amorphous phase of In-Ga-Zn-O with 4:1:1 cation stoichiometry, O vacancy with one H 4.0 Å away (charge 0; as H on metal; the missing O was bonded to 3 In and 1 Ga; the metals nearest to the vacant site are In at 1.8 Å, In at 1.9 Å, In at 2.5 Å, In at 3.3 Å and In at 3.4 Å); hybrid DFT (HSE06) (remark: not checked against measurements; a learned potential made the glass; it may ionize in a larger cell); energy with respect to the mean of the two adjacent charge states (positive means this state is never stable): 1.00 eV
precursor complex for gas-phase formation of WO(HCOO)(OH)Cl<sub>2</sub> by addition of WO<sub>2</sub>Cl<sub>2</sub> and HCOOH, spin singlet; PW6B95-D3(BJ)//ωB97X-D3(BJ) (remark: not checked against measurements); enthalpy minus the summed enthalpies of the isolated reactants, all at 298 K: -59.2 kJ/mol
W at the Σ17 (410)[001] symmetric tilt grain boundary in fcc Cu, one solute atom per 0.79 nm²; DFT (r2SCAN) (remark: only its sign was checked against measurements); Rice-Wang embrittlement energy per solute atom, signed negative for embrittlers and positive for cohesion enhancers, solute at its lowest-energy site on either fracture surface: 0.28 eV; ΔW<sub>sep</sub> (solute at its lowest-energy fracture-surface site): 0.06 J m-2
gaseous Ru(allyl)I(CO), name: (allyl)(carbonyl)iodoruthenium; CCSD(T)//ωB97X-D3(BJ) (remark: not checked against measurements; probably a little low, as the bonds to iodine come out too short); E(neutral) − E(anion) with both at the neutral equilibrium geometry: 0.92 eV; anion VDE: 2.95 eV
AlN (#186), substitutional In on the Al site at a perfect basal ⟨a⟩ screw dislocation, Burgers vector 1/3⟨11-20⟩, line along ⟨11-20⟩, core structure: shuffle set, in the middle of a six-membered ring, one defect per 12.4 Å of line; HSE06 on r²SCAN geometries (remark: the same calculation in r2SCAN missed its lab check in Si); defect–dislocation binding energy for q = 0, positive for attraction: 1.03 eV
β-Si<sub>3</sub>N<sub>4</sub>(0001) slab capped with 6.0 NH<sub>2</sub>/nm² and 6.0 NH/nm², etch step (*N)2(*NH)SiBr + H2O(g) → (*N)2(*NH)Si(OH) + HBr(g) (H2O replacing Br), cell area 1.50 nm²; HSE06-D3(BJ)//r²SCAN+rVV10 with a CCSD(T) cluster correction (remark: r2SCAN+rVV10 missed its lab check on barriers; the saddle may be that of another motion); activation energy E<sub>a</sub> with respect to the adsorbed reactant state: 1.79 eV; ΔE‡ measured from the separated reactants: 1.32 eV; E<sub>a</sub>,rev (from adsorbed products): 1.64 eV
cubic diamond (C), Hg on a lattice site, charge 0, S = 1, approximately C2v symmetry; PBEsol on HSE06 geometries; spin population summed over all C atoms: 1.71 electrons; spin population summed over all Hg atoms: 0.29 electrons
gaseous YI2, name: yttrium diiodide; binary-encounter-Bethe (BEB) theory on G0W0 levels//ωB97X-D3(BJ) (remark: not checked against measurements); Maxwell-averaged electron ionisation rate coefficient ⟨σv⟩ at T<sub>e</sub> = 2 eV: 1.8e-15 m³/s; Maxwell-averaged electron ionisation rate coefficient ⟨σv⟩ at T<sub>e</sub> = 3 eV: 9.8e-15 m³/s; Maxwell-averaged electron ionisation rate coefficient ⟨σv⟩ at T<sub>e</sub> = 5 eV: 4.6e-14 m³/s; Maxwell-averaged electron ionisation rate coefficient ⟨σv⟩ at T<sub>e</sub> = 10 eV: 1.7e-13 m³/s